rVV10+U predicts that Li2AlBSe4 [I-4] has a hole effective mass (harmonic mean over directions) of 0.448 m0. MGGAC predicts that monoclinic Ba3MoS6 [C2/m, #12] (remark: doubtful) has a hole effective mass (harmonic mean over directions) of 1.076 m0.